{"compound": "(100)-oriented IrGe surface", "space_group": "Pnma", "system": "8.3-Å-thick slab", "expt.": "bulk IrGe (B13, MnP type, Pnma): band gap 0 eV (a metal, no gap)", "method": "HISS+SOC", "calculated band gap [eV]": 0.0}
{"compound": "(010)-oriented Nb11Mo surface", "space_group": "Cmmm", "system": "20.8-Å-thick slab", "method": "r2SCAN", "surface energy [J/m²]": 2.2}
{"compound": "CsLiBr2", "space_group": "Immm", "method": "PET-OMAD-S (machine-learned potential)", "bulk modulus [GPa]": 16}
{"compound": "(001)-oriented PdNi surface", "space_group": "C2/m", "system": "13.0-Å-thick slab", "method": "PBEsol", "work function [eV]": 5.1}
{"compound": "ZrGeO4 (zirconium germanate)", "space_group": "I41/amd", "method": "rigid-ion Morse (force field)", "elastic constant C44 [GPa]": 46.76, "Poisson's ratio (Hill average)": 0.358, "longitudinal speed of sound in a polycrystal [km/s]": 7.879, "transverse speed of sound in a polycrystal [km/s]": 3.707, "elastic Debye temperature [K]": 545.4}
{"compound": "InAl6P7", "space_group": "I-4m2", "system": "neutral P-site vacancy (site 3 of 4), 28-atom supercell", "method": "HLE16", "calculated widest gap near the Fermi level [eV]": 1.242, "calculated gap between filled and empty levels [eV]": 0.000}
{"compound": "(001)-oriented Ni8InSn2 surface", "space_group": "Immm", "system": "16.4-Å-thick slab", "method": "r2SCAN", "work function [eV]": 4.6}
{"compound": "TiFe2Co5", "space_group": "I4/mmm", "method": "PET-OMat-S (machine-learned potential)", "shear modulus (Hill average) [GPa]": 63.41, "Young's modulus (Hill average) [GPa]": 168.5, "elastic constant C11 [GPa]": 251.7, "elastic constant C12 [GPa]": 70.90, "elastic constant C13 [GPa]": 159.0, "elastic constant C33 [GPa]": 221.9}